## orthorhombic ordered Al0.5Ga0.5P0.25As0.75 [No. 25]
DFT-LDA results
mean atomic volume: 22 Å3/atom

## Ca3LaFe4C4 [I4mm], -1.5% biaxial strain in the (100) plane
SevenNet-0 (machine-learned potential) results
mean atomic volume: 16 Å3/atom

## Cu3O [P-31m]
DFT (PBEsol) results
mean atomic volume: 11 Å3/atom

## tetragonal Li2AgZn [No. 123], at 6 GPa
r2SCAN+rVV10 results
mean atomic volume: 13 Å3/atom